{"formula": "C8Sr", "sg": "No. 191", "xc": "r²SCAN", "unscreened plasma energy of the conduction electrons [eV]": 5.13, "minimum unscreened plasma energy over polarizations [eV]": 1.65, "energy of the lowest plasmon mode [eV]": 3.38, "photon-energy span of the clear window above the plasmon [eV]": 0.37, "−ε_1/ε_2 at 633 nm": 2.9, "absorptance averaged over the solar spectrum in the opaque limit [%]": 35}
{"formula": "CuMg3Pt2Y3", "sg": "No. 189", "xc": "r²SCAN", "unscreened plasma energy of the conduction electrons [eV]": 3.79, "minimum unscreened plasma energy over polarizations [eV]": 2.99, "−ε_1/ε_2 at 633 nm": 0.36, "absorptance averaged over the solar spectrum in the opaque limit [%]": 35, "visible light transmission (VLT) through a 10 nm film [%]": 27, "mean imaginary part of the interband dielectric function from 800 to 2500 nm": 41}
{"formula": "ordered YTe0.5Se0.375S0.125", "sg": "No. 166", "xc": "r2SCAN+rVV10", "unscreened plasma energy of the conduction electrons [eV]": 2.39, "minimum unscreened plasma energy over polarizations [eV]": 1.42, "energy of the lowest plasmon mode [eV]": 16.39, "−ε_1/ε_2 at 633 nm": 0.31, "absorptance averaged over the solar spectrum in the opaque limit [%]": 49, "visible light transmission (VLT) through a 10 nm film [%]": 51}
{"formula": "GeY2Zn3", "sg": "No. 25", "xc": "r²SCAN", "unscreened plasma energy of the conduction electrons [eV]": 4.29, "minimum unscreened plasma energy over polarizations [eV]": 3.58, "energy of the lowest plasmon mode [eV]": 13.80, "−ε_1/ε_2 at 633 nm": 0.24, "absorptance averaged over the solar spectrum in the opaque limit [%]": 45, "visible light transmission (VLT) through a 10 nm film [%]": 45}